Relaxed structures from a DFT study of Ag on N's site in free-standing monolayer h-BN

They can include metastable forms and reference structures, such as a clean host or a free molecule. Learned potentials proposed many of the starting structures, and made any amorphous part.

A slab (AgB81N80, charge -1, net moment 1 μB), relaxed in r2SCAN+rVV10:
162
Lattice="22.4948 0 0 -11.2474 19.4811 0 0 0 16" pbc="T T F"
Ag -0.022 1.429 6.755
B 1.28 2.181 8.31
N 2.494 1.458 8.684
N 1.26 3.595 8.683
N 3.761 3.615 8.729
B 3.739 2.171 8.772
B 2.5 4.317 8.771
B 5.003 4.332 8.819
N 4.994 1.456 8.909
B 6.243 2.171 8.917
N 6.257 3.614 8.873
B 7.504 4.334 8.922
N 2.508 5.762 8.908
N 5.009 5.776 8.872
N 7.51 5.779 8.933
B 3.752 6.486 8.915
B 6.255 6.497 8.921
N 6.232 16.585 8.912
B 4.987 17.31 8.918
B 7.484 17.312 8.905
N 7.466 18.741 8.879
N 4.982 18.751 8.913
B 6.237 19.471 8.907
B 8.713 19.461 8.919
B 4.976 0.018 9.012
B 7.486 0.007 9.029
B 9.99 0.002 9.026
B 2.456 0.057 8.993
N 7.497 1.45 8.977
N 9.998 1.446 9.006
N 12.5 1.442 9.006
N 15.002 1.438 8.986
N 17.508 1.429 8.958
N 20.017 1.402 8.978
B 18.786 2.132 9.012
B 8.748 2.168 8.981
B 11.251 2.165 9.009
B 13.757 2.161 9.013
B 16.266 2.152 9.006
N 8.756 3.613 8.964
N 11.258 3.61 9.018
B 0.028 4.263 8.992
B 10.007 4.333 8.997
B 12.512 4.329 9.049
N 10.01 5.778 9.011
B 1.254 6.465 9.01
B 8.758 6.5 8.984
N 3.754 7.932 8.974
N 6.257 7.942 8.962
N 8.759 7.945 9.01
B 2.499 8.644 9.027
B 5.002 8.656 8.978
B 7.506 8.665 8.995
N 5.001 10.101 9.003
N 7.506 10.109 9.016
B 3.747 10.816 9.024
B 6.251 10.826 9.007
B 8.755 10.837 9.047
N 3.744 12.26 9.021
N 6.249 12.269 9.004
N 8.753 12.28 9.048
B 2.492 12.979 9.041
B 4.994 12.984 8.997
B 7.5 12.998 9.011
N 2.489 14.423 9.02
N 4.989 14.424 8.972
N 7.496 14.438 8.984
B 1.239 15.146 9.043
B 3.739 15.146 8.978
B 6.241 15.15 8.951
B 8.746 15.176 9.004
N 1.238 16.59 9.02
N 3.735 16.587 8.953
N 8.742 16.612 8.956
B -0.01 17.315 9.042
B 2.489 17.311 8.979
B 9.99 17.369 9.01
N -0.008 18.759 9.023
N 2.489 18.755 8.973
N 9.973 18.799 8.976
B 1.244 19.479 8.999
B 3.743 19.476 8.953
N 13.762 3.605 9.05
N 16.27 3.594 9.081
N 18.786 3.568 9.145
B 15.022 4.319 9.091
B 17.539 4.297 9.144
N 0.02 5.728 9.082
N 12.512 5.774 9.079
N 15.017 5.765 9.141
B 11.262 6.498 9.058
B 13.767 6.491 9.126
N 1.254 7.917 9.061
N 11.26 7.944 9.084
B 0.006 8.634 9.134
B 10.009 8.669 9.057
B 12.511 8.666 9.133
N 0.001 10.085 9.14
N 2.498 10.092 9.05
N 10.007 10.114 9.077
B 1.247 10.81 9.092
B 11.255 10.842 9.125
N 1.244 12.257 9.085
N 11.251 12.287 9.139
B -0.007 12.979 9.115
B 10.001 13.015 9.088
N -0.01 14.425 9.093
N 9.998 14.458 9.078
B -1.26 15.15 9.115
B 11.241 15.205 9.142
N -3.763 16.604 9.141
N -1.261 16.595 9.086
N 11.234 16.65 9.143
B -5.017 17.334 9.135
B -2.512 17.321 9.093
N -7.527 18.799 9.083
N -5.013 18.774 9.063
N -2.508 18.764 9.052
B -0.128 0.241 9.17
B -1.107 1.933 9.172
N -1.156 3.468 9.206
B -2.416 4.225 9.198
N -2.455 5.701 9.22
N 17.525 5.745 9.201
B -3.705 6.442 9.224
B -1.222 6.446 9.178
B 16.275 6.476 9.187
N -3.727 7.902 9.239
N -1.236 7.904 9.193
N 13.761 7.938 9.158
N 16.263 7.925 9.217
B -4.977 8.638 9.236
B -2.483 8.63 9.222
B 15.014 8.657 9.199
N -4.992 10.091 9.245
N -2.495 10.084 9.219
N 12.505 10.113 9.157
N 15.004 10.106 9.22
B -6.242 10.827 9.239
B -3.744 10.814 9.233
B -1.249 10.809 9.178
B 13.754 10.839 9.199
N -6.254 12.278 9.245
N -3.753 12.263 9.225
N -1.255 12.257 9.165
N 13.745 12.287 9.216
B -7.505 13.017 9.236
B -5.004 12.997 9.233
B -2.505 12.984 9.187
B 12.496 13.022 9.186
N -5.012 14.443 9.22
N -2.51 14.431 9.166
N -7.517 14.467 9.239
N 12.488 14.469 9.2
B -8.771 15.216 9.223
B -6.265 15.18 9.222
B -3.761 15.16 9.178
N -6.27 16.623 9.194
N -8.787 16.669 9.22
B -10.046 17.441 9.197
B -7.526 17.364 9.178
N -10.072 18.911 9.206

A slab (AgB81N80, charge -1, net moment 1 μB), relaxed in rev-vdW-DF2:
162
Lattice="22.5838 0 0 -11.2919 19.5581 0 0 0 16" pbc="T T F"
Ag 0.149 1.533 6.667
B 1.285 2.19 8.39
N 2.501 1.463 8.778
N 1.263 3.607 8.778
N 3.774 3.628 8.832
B 3.751 2.178 8.873
B 2.507 4.332 8.872
B 5.02 4.347 8.927
N 17.576 1.434 9.032
N 5.011 1.46 9.012
B 6.265 2.178 9.024
N 6.279 3.627 8.983
B 7.531 4.349 9.033
N 2.515 5.782 9.011
N 5.026 5.797 8.982
N 7.536 5.8 9.046
B 3.764 6.51 9.022
B 6.277 6.521 9.032
B 6.263 15.208 9.028
N 6.255 16.65 8.987
N 3.748 16.651 9.032
N 8.775 16.678 9.029
B 5.005 17.377 8.995
B 7.511 17.379 8.983
N 5 18.823 8.989
N 7.495 18.815 8.96
B 6.26 19.547 8.984
B 8.747 19.538 8.996
B 3.756 19.551 9.03
B 4.993 0.017 9.108
B 7.513 0.006 9.132
B 10.028 0 9.125
B 2.464 0.055 9.076
N 10.036 1.45 9.107
N 12.547 1.446 9.095
N 15.059 1.442 9.062
N 20.097 1.407 9.054
N 7.524 1.454 9.083
B 18.86 2.139 9.084
B 8.779 2.175 9.087
B 11.294 2.172 9.106
B 13.809 2.168 9.096
B 16.328 2.159 9.079
N 8.788 3.625 9.074
N 11.3 3.623 9.117
N 13.814 3.618 9.134
B 0.025 4.279 9.076
B 10.044 4.348 9.103
B 12.559 4.344 9.142
N 10.047 5.799 9.117
B 1.257 6.489 9.107
B 8.79 6.524 9.093
N 3.766 7.962 9.081
N 6.279 7.971 9.072
N 8.791 7.975 9.116
B 2.507 8.677 9.13
B 5.019 8.689 9.085
B 7.533 8.697 9.101
N 5.019 10.139 9.105
N 7.533 10.148 9.115
B 3.759 10.857 9.123
B 6.273 10.867 9.103
B 8.787 10.878 9.139
N 3.757 12.307 9.115
N 6.271 12.316 9.092
N 8.785 12.327 9.132
B 2.5 13.029 9.135
B 5.012 13.034 9.085
B 7.527 13.048 9.093
N 2.496 14.479 9.11
N 5.007 14.48 9.053
N 7.524 14.494 9.06
B 1.242 15.205 9.136
B 3.752 15.204 9.061
B 8.779 15.235 9.077
N 1.241 16.654 9.11
B -0.013 17.382 9.136
B 2.496 17.378 9.062
B 10.028 17.437 9.082
N -0.01 18.831 9.117
N 2.497 18.827 9.055
N 10.013 18.875 9.052
B 1.247 19.555 9.087
B -0.128 0.238 9.242
B -1.114 1.943 9.244
N 16.332 3.607 9.153
N 18.858 3.581 9.213
B 15.079 4.334 9.169
B 17.606 4.313 9.215
N 0.017 5.748 9.169
N 12.559 5.795 9.173
N 15.074 5.786 9.222
B 11.304 6.522 9.158
B 13.819 6.515 9.215
N 1.257 7.947 9.159
N 11.302 7.974 9.183
N 13.813 7.968 9.248
B 0.003 8.667 9.229
B 10.046 8.701 9.158
B 12.558 8.699 9.227
N -0.002 10.124 9.238
N 2.506 10.13 9.151
N 10.044 10.152 9.172
N 12.553 10.152 9.247
B 1.25 10.851 9.191
B 11.297 10.883 9.214
N 1.246 12.304 9.183
N 11.293 12.335 9.22
B -0.009 13.029 9.214
B 10.038 13.065 9.167
N -0.012 14.48 9.191
N 10.036 14.514 9.151
B -1.267 15.209 9.215
B 11.284 15.264 9.213
N -3.78 16.668 9.239
N -1.268 16.659 9.185
N 11.276 16.714 9.211
B -5.039 17.4 9.23
B -2.524 17.388 9.193
N -5.036 18.846 9.161
N -2.521 18.836 9.154
N -7.56 18.871 9.17
N -1.165 3.479 9.273
B -2.428 4.24 9.266
N -2.468 5.722 9.294
N 17.591 5.766 9.274
B -3.723 6.466 9.3
B -1.23 6.47 9.261
B 16.337 6.5 9.266
N -3.744 7.932 9.321
N -1.244 7.934 9.281
N 16.325 7.955 9.299
B -4.999 8.67 9.321
B -2.495 8.663 9.31
B 15.071 8.689 9.286
N -5.014 10.129 9.333
N -2.507 10.122 9.312
N 15.061 10.144 9.307
B -1.256 10.85 9.275
B -6.269 10.868 9.327
B -3.761 10.855 9.325
B 13.806 10.88 9.286
N -6.281 12.324 9.333
N -3.771 12.31 9.32
N -1.262 12.304 9.265
N 13.797 12.334 9.299
B -5.026 13.047 9.325
B -2.517 13.034 9.286
B -7.537 13.067 9.32
B 12.543 13.072 9.265
N -7.55 14.523 9.321
N -5.034 14.499 9.313
N -2.522 14.486 9.265
N 12.535 14.525 9.272
B -6.292 15.239 9.31
B -3.778 15.219 9.276
B -8.808 15.274 9.299
N -8.825 16.733 9.293
N -6.297 16.687 9.282
B -7.558 17.431 9.261
B -10.088 17.508 9.266
N -10.116 18.983 9.273

A slab (AgB81N80, charge -2), relaxed in r2SCAN+rVV10:
162
Lattice="22.4948 0 0 -11.2474 19.4811 0 0 0 16" pbc="T T F"
Ag 0.001 1.442 6.774
B 1.326 2.208 8.285
N 2.507 1.462 8.673
N 1.269 3.604 8.671
B 3.753 2.176 8.791
N 3.768 3.618 8.763
B 2.511 4.327 8.789
N 4.999 1.457 8.932
N 6.26 3.616 8.922
B 5.01 4.336 8.865
N 2.511 5.765 8.93
N 5.012 5.778 8.921
B 4.98 0.018 9.016
B 2.462 0.055 8.965
N 17.502 1.428 9.034
N 20.007 1.401 9.028
N 7.499 1.45 9.016
B 6.249 2.173 8.955
B 8.75 2.169 9.029
N 8.757 3.613 9.016
B 0.029 4.269 8.964
B 7.508 4.335 8.975
B 10.008 4.334 9.048
N 7.511 5.78 8.987
B 1.256 6.469 9.014
B 3.756 6.49 8.953
B 6.259 6.499 8.974
B 8.76 6.501 9.035
N 3.755 7.934 9.014
N 6.258 7.942 9.015
B 5.004 8.658 9.027
B 7.507 8.665 9.047
B 6.238 15.147 9.038
N 3.734 16.586 9.042
N 6.23 16.584 9.012
N 8.738 16.608 9.032
B 4.984 17.308 9.018
B 7.479 17.307 9.005
N 4.98 18.749 9.013
N 7.463 18.739 8.987
N 9.967 18.791 9.026
B 3.739 19.475 9.039
B 6.231 19.469 9.006
B 8.705 19.456 9.001
B 7.488 0.007 9.057
B 9.991 0.002 9.074
B 22.369 0.21 9.142
N 9.999 1.446 9.057
N 12.498 1.442 9.07
N 14.999 1.437 9.059
B 21.364 1.951 9.143
B 18.773 2.134 9.058
B 11.251 2.166 9.066
B 13.753 2.161 9.076
B 16.259 2.152 9.069
N 11.257 3.61 9.07
N 13.76 3.605 9.099
N 16.267 3.595 9.116
N 18.783 3.571 9.147
B 12.511 4.329 9.095
B 15.018 4.32 9.124
N 0.019 5.728 9.062
N 10.011 5.778 9.059
N 12.512 5.774 9.114
B 11.262 6.499 9.097
B 13.765 6.492 9.148
N 1.254 7.918 9.07
N 8.76 7.945 9.058
N 11.26 7.944 9.116
B 0.005 8.635 9.132
B 2.5 8.646 9.055
B 10.009 8.668 9.096
N 0 10.085 9.147
N 2.498 10.091 9.084
N 5.002 10.101 9.055
N 7.505 10.109 9.068
N 10.007 10.113 9.113
B 1.246 10.81 9.116
B 3.747 10.816 9.072
B 6.251 10.825 9.063
B 8.755 10.835 9.093
B 11.255 10.84 9.147
N 1.243 12.256 9.119
N 3.744 12.259 9.077
N 6.248 12.268 9.067
N 8.752 12.278 9.096
B -0.008 12.979 9.141
B 2.492 12.979 9.092
B 4.993 12.983 9.065
B 7.498 12.995 9.073
B 10 13.01 9.122
N -0.011 14.424 9.129
N 2.488 14.422 9.083
N 4.988 14.423 9.052
N 7.494 14.436 9.057
N 9.997 14.455 9.114
B -1.261 15.149 9.141
B 1.238 15.145 9.098
B 3.738 15.144 9.057
B 8.744 15.169 9.066
N -3.764 16.603 9.148
N -1.262 16.594 9.12
N 1.237 16.589 9.084
N 11.234 16.646 9.145
B -5.016 17.332 9.134
B -2.512 17.32 9.118
B -0.011 17.314 9.094
B 2.487 17.311 9.058
B 9.985 17.356 9.056
N -7.527 18.799 9.064
N -5.013 18.773 9.073
N -2.509 18.764 9.086
N -0.009 18.758 9.08
N 2.488 18.754 9.054
B 1.243 19.479 9.067
N -1.16 3.471 9.158
B -2.424 4.232 9.171
B 17.532 4.301 9.154
N -2.457 5.703 9.19
N 17.523 5.746 9.191
N 15.015 5.765 9.158
B -3.71 6.445 9.202
B -1.224 6.448 9.154
B 16.272 6.478 9.186
N -3.728 7.902 9.216
N -1.237 7.904 9.175
N 13.761 7.938 9.169
N 16.262 7.925 9.207
B -4.979 8.639 9.218
B -2.485 8.631 9.202
B 12.51 8.666 9.152
B 15.012 8.657 9.197
N -4.993 10.091 9.226
N -2.496 10.083 9.205
N 12.505 10.112 9.169
N 15.003 10.105 9.211
B -6.243 10.826 9.223
B -3.745 10.814 9.217
B -1.25 10.809 9.177
B 13.754 10.837 9.197
N -6.254 12.277 9.226
N -3.755 12.263 9.213
N -1.256 12.256 9.172
N 11.251 12.286 9.156
N 13.745 12.286 9.206
B -7.505 13.015 9.218
B -5.005 12.995 9.217
B -2.506 12.984 9.188
B 12.496 13.018 9.185
N -5.013 14.443 9.206
N -2.511 14.43 9.173
N -7.518 14.466 9.216
N 12.488 14.467 9.19
B -8.77 15.211 9.202
B -6.265 15.178 9.203
B -3.762 15.159 9.178
B 11.241 15.198 9.152
N -6.271 16.622 9.176
N -8.787 16.666 9.19
B -10.044 17.43 9.171
B -7.525 17.361 9.155
N -10.071 18.906 9.158
